DFT results

Compound	Symmetry	Method	5d orbital population per La atom (occupied states)	Centroid of the occupied La 5d PDOS (EF = 0) [eV]	4f orbital population per La atom (occupied states)	Centroid of the occupied La 4f PDOS (EF = 0) [eV]	5d orbital population per Ir atom (occupied states)	Centroid of the occupied Ir 5d PDOS (EF = 0) [eV]
Ir2La3Si2	Cmcm	DFT (r2SCAN)	2.2	-2.33	0.2	-1.89	8.0	-2.82